compound; symmetry; case; theory; remark; result; lab value
orthorhombic Si2N2O(010) surface; Cmc2_1; 5.5 Å thick; DFT-LDA; -; "avg. NN distance rNN 1.628 Å; film thickness (nucleus to nucleus) 4.191 Å; min. internuclear distance 1.606 Å"; -
AlB2N2P; Imm2; -; DFT (PBEsol); without LO-TO splitting; highest Γ-point phonon frequency 1246 cm-1; -
GeSb2Te4; R3m; sheet, 1 layer; optB88-vdW; doubtful; CBM depth below vacuum 5.1 eV; -
rock-salt HfN; Fm-3m; -; DFT (PBEsol); -; "a-axis lattice constant 4.490 Å; crystal density 14.12 g/cc; avg. NN distance rNN 2.245 Å; min. internuclear distance 2.245 Å"; a = 4.518 Å (fcc), density 13.936 g/cm³ (NaCl type, powder, 302 K, X-ray diffraction)
Nb2WMoS8; P3m1; Ta substituting for Nb (site 1 of 2), 25% Ta; TPSS; doubtful; DOS within ~0.4 eV of EF 0.339 states/eV per atom; -
In3Al3N4P2; P3m1; neutral In vacancy (site 2 of 3), 36-atom cell; DFT (r2SCAN); -; "mean radial shift ⟨Δr⟩ of the defect's first neighbours (negative if inward) -0.382 Å; maximum displacement of a host atom from its unrelaxed position 0.576 Å"; -
hexagonal ordered In0.5Ga0.5Te; P-6m2; -; GW (G₀W₀@PBE); -; calculated E_gap 0.8 eV; -
monoclinic ordered Hf0.25Zr0.5Ti0.25Si; Pm; -; DFT (PBE); -; "DOS within ~0.4 eV of EF 0.347 states/eV per atom; shear modulus (VRH average) 92.90 GPa; isotropic Young's modulus in the Voigt–Reuss–Hill (VRH) scheme 229.4 GPa; isotropic Poisson ratio (VRH) 0.235"; -
Pt; Fm-3m; -; PBE+rVV10L; -; "DOS within ~0.2 eV of EF 1.886 states/eV per atom; average band velocity magnitude at EF 4.054 10⁵ m/s"; -
CdHgGa2Al2Te8; C2; -; DFT (PBEsol); -; "crystal density 5.746 g/cc; avg. NN distance rNN 2.659 Å; a-axis lattice constant 8.630 Å; lattice parameter b 11.84 Å; c-axis lattice parameter 8.641 Å; conventional unit-cell parameter β 90.02 deg"; -
monoclinic ordered SnPb3Se2.5S1.5; Pm; -; DFT (PBEsol); -; "crystal density 7.624 g/cc; avg. NN distance rNN 2.937 Å; a-axis lattice constant 8.448 Å; lattice parameter b 4.223 Å; c-axis lattice parameter 12.04 Å; conventional unit-cell parameter β 90.00 deg"; -
TiAuCu2; P4/mmm; (110) surface, 4.5 Å film; BLYP; -; "DOS within ~0.2 eV of EF 0.914 states/eV per atom; spin polarisation near the Fermi level 25.12 %; largest atomic spin magnetic moment 0.385 Bohr magnetons"; -
tetragonal YSc2InN4; I-4m2; substitutional Zr on the Sc site (Zr_Sc) (site 1 of 2), 1 out of 8; DFT (PBE); -; substitution energy E_sub 0.3 eV; -
tetragonal WGe2(110) surface; I4/mmm; 11.7 Å thick; DFT (PBE); -; WF 4.3 eV; -
tetragonal ZrFePdSi2(100) surface; I-4m2; 7.7 Å thick; DFT (PBEsol); doubtful; WF 4.4 eV; -
buetschliite (K2CaC2O6); -; -; DFT (PBEsol); -; "calculated largest gap near EF 4.381 eV; calculated E_LUMO − E_HOMO 4.381 eV"; -
tetragonal CdIn2Se4; I-42m; -; revTPSS; doubtful: it includes the strain energy of another functional's geometry; formation energy -0.5 eV atom⁻¹; -
orthorhombic Ta2O5; Cmmm; substitutional N on the O site (N_O) (site 3 of 3), 10% N-doped; AM05; -; "cell spin magnetic moment 1 Bohr magnetons; largest atomic spin magnetic moment 0.445 Bohr magnetons"; -
monoclinic ZrWAl6; C2/m; neutral Zr antisite on the Al site (Zr_Al) (next to 8 Al, 2 W and 2 Zr), +1% biaxial strain in the (001) plane ({101} in the parent tetragonal cell), 24-atom supercell, referenced to the pure elements; DFT (PBEsol); -; energy of formation 0.1 eV; -
cubic MnFePdSi; F-43m; -; MACE-MPA-0 (machine-learned potential); -; cell volume per atom 13 A^3/atom; -
WSSe; -; sheet; DFT-LDA; doubtful; IP 5.5 eV; -
tetragonal Ba2NbSnO6; P4/mmm; neutral vacancy on the Ba sublattice (V_Ba), periodic cell with 30 atoms; DFT (PBEsol); -; "mean radial shift ⟨Δr⟩ of the defect's first neighbours (negative if inward) 0.076 Å; maximum displacement of a host atom from its unrelaxed position 0.140 Å"; -
hexagonal La2AgCuSi2; P-6m2; -; DFT (PBEsol); -; formation energy -0.6 eV atom⁻¹; -
trigonal ordered MoSSe0.5Te0.5; P3m1; neutral Mo antisite on the Te site (Mo_Te), periodic cell with 24 atoms; rVV10; -; "mean radial shift ⟨Δr⟩ of the defect's first neighbours (negative if inward) -0.062 Å; maximum displacement of a host atom from its unrelaxed position 0.089 Å"; -